DFT results

RPBE-D3//r2SCAN+rVV10 gives Si₂Cl₆ on the bare GaAs(110) surface (coverage 0.74 per nm², reacted: split into Si2Cl5 (on As) and Cl (on Ga), 1 Si-Cl bond opened) (remark: the same calculation in r2SCAN+rVV10 missed its lab check; other products may be lower) a reactive adsorption energy from the gas (negative if exothermic) of -1.26 eV.
RPBE predicts that scandium trialuminide [Pm-3m] (ordered fcc (L1_2), tensile axis ∥ [211], σij = 0 except for the axial component) has a true tensile stress (at 1% tensile strain) of 1.60 GPa, a true tensile stress (at 2.5% tensile strain) of 3.72 GPa, a true tensile stress (at 5% tensile strain) of 6.57 GPa, a true tensile stress (at 7.5% tensile strain) of 8.40 GPa, a true tensile stress (at 10% tensile strain) of 9.31 GPa and a true tensile stress (at 12.5% tensile strain) of 10.3 GPa.
transition-state theory on RPBE//r2SCAN+rVV10 gives the etch step (*Ge)Si(OH)3 + HCl(g) → *GeH + SiCl(OH)3(g) (HCl breaking the last Si-Ge back bond) on Ge(111), with one H on each top Ge atom (1.25 nm² cell) (remark: r2SCAN+rVV10 missed its lab check on barriers) a log10 of the rate of crossing the barrier in s⁻¹ (from the gas at 1 Torr, per free site, 25 °C) of -20.5, a log10 of the rate of crossing the barrier in s⁻¹ (from the gas at 1 Torr, per free site, 250 °C) of -11.1 and a log10 of the rate of crossing the barrier in s⁻¹ (from the gas at 1 Torr, per free site, 600 °C) of -6.0.
r2SCAN on HSE06 geometries predicts that Co on Al's site in alpha-Al2O3 [R-3c] (charge +1, spin 1/2, about C3 symmetry, nucleus: O with 4 Al at 1.84 to 1.98 Å, 3.52 Å from the atom with the most spin, mean of 3 alike) (remark: in a test radical the isotropic part was over 25% off the all-electron value) has an isotropic ¹⁷O hyperfine coupling a of -0.96 MHz and an axial ¹⁷O hyperfine coupling b (A∥ = a + 2b) of -0.80 MHz.
DD-PBE0 on HSE06 geometries gives titanium on the aluminum site (Ti_Al) in wurtzite aluminum nitride [P6₃mc] (charge 0, spin 1/2, about Cs symmetry, nucleus: N with 3 Al at 1.87 to 1.88 Å and 1 Ti at 2.06 Å, 2.06 Å from the atom with the most spin) an isotropic ¹⁴N hyperfine coupling a of -3.03 MHz, an axial ¹⁴N hyperfine coupling b (A∥ = a + 2b) of 1.17 MHz, a quadrupole coupling eQVzz/h of ¹⁴N of 0.38 MHz and a net spin on the atom (in its Voronoi cell) of 0.026 electrons.
LC-ωPBE-D3(BJ)/SMD//B3LYP-D4 predicts that hydrolytic Si–N scission by the acid H₃O⁺(aq) in a Si(NH₂)₃-NH₂ cluster representing silicon nitride (A-type (associative) path, +1 explicit H2O, 1 M etchant) (remark: this method missed its lab check; the change with temperature is unreliable; with so few waters the barrier may be far off; ωB97M-V's Si-N barriers are far below those from measured etch rates) has a log10 of the Eyring rate per bond in s⁻¹ (80 °C, 1 mol/L of etchant) of 7.4 and a log10 of the Eyring rate per bond in s⁻¹ (160 °C, 1 mol/L of etchant) of 8.7.
harmonic transition-state theory on rev-vdW-DF2 predicts that the reaction MoO2Cl2* → MoO2Cl* + Cl* on Si-terminated tetragonal MoSi2(112) precovered with 5.6 I per nm² (1.24 nm² cell) (remark: this method missed its lab check on clean surfaces' barriers; the surface itself rearranges; the layer rearranges into a higher form than its reference, and a lower one may exist; the search may have missed a lower arrangement of the layer; only an estimate, as no saddle converged; may be too fast, as any rise to the separated fragments isn't counted; further bonds break past the saddle) has a log10 of the forward rate constant in s⁻¹ (200 °C) of 7.7, a log10 of the forward rate constant in s⁻¹ (300 °C) of 8.6, a log10 of the forward rate constant in s⁻¹ (400 °C) of 9.2 and a log10 of the reaction probability per collision from the gas (300 °C, if the layer doesn't block it) of 0.0.
DD-PBE0 predicts that interstitial H in non-crystalline Ga-Zn oxide of metal ratio Ga:Zn = 1:2 (realization no. 2 of the 156-atom cell, electron chemical potential at the CBM, atomic reference ½H₂) (remark: a learned potential made the glass; not checked against measurements; includes a lasting rearrangement of the glass) has a formation energy at the most stable site (charge -1, as a hydroxyl beside two trapped electrons) of -0.24 eV.
r2SCAN with half a core hole predicts that an O atom (neighbours Ga at 1.83 Å (which has 4 O), In at 2.14 Å (6 O), Zn at 2.15 Å (4 O), In at 2.59 Å (5 O)) in low-density a-InGaZnO₄ (ρ = 5.53 g/cm³) (no defects, quench #7, broadening = 1 eV, energy calibrated to expt. ZnO peak) (remark: such values missed their lab check; a learned potential made the glass) has an onset of the O K-edge absorption (where the cross-section reaches 0.25 Mb) of 531.68 eV, a centroid of the O K-edge absorption (over 528 to 548 eV) of 538.35 eV, a peak energy of the O K-edge absorption (1st of 3 peaks) of 533.7 eV, a peak energy of the O K-edge absorption (2nd of 3 peaks) of 535.7 eV and a peak energy of the O K-edge absorption (3rd of 3 peaks) of 537.2 eV.
optB88-vdW//rev-vdW-DF2 gives conversion of the ring species cyclo[C(O)CCH₂CHCHCHCHCH]* to cyclo[C(O)CCH₂CHCHCCHCH]* with release of H* onto Rh(100) (remark: the same calculation in rev-vdW-DF2 missed its lab check) an activation barrier from the adsorbed reactant of 0.52 eV.
rev-vdW-DF2 predicts that MoBr₄* on Mo₃Si(110) (Si-terminated) with 7.4 Cl per nm² pre-adsorbed (1.35 nm² surface supercell) (remark: the layer rearranges into a higher form than its reference, and a lower one may exist) has a net Bader charge on the adsorbate of 0.12 e, a work function change on adsorption of 0.23 eV and a highest harmonic wavenumber of the adsorbate of 270 cm-1.
hybrid DFT (HSE06) gives Be on C's site next to O on C's site in C [Fd-3m] (charge +1, spin 1/2, about Cs symmetry, nucleus: C with 4 C at 1.53 to 1.56 Å, 2.42 Å from the atom with the most spin, mean of 2 alike) a principal ¹³C hyperfine value (smallest in size) of 10.6 MHz, a principal ¹³C hyperfine value (middle in size) of 10.7 MHz, a principal ¹³C hyperfine value (largest in size) of 26.5 MHz and a core-polarization part of the isotropic ¹³C hyperfine coupling of -5.40 MHz.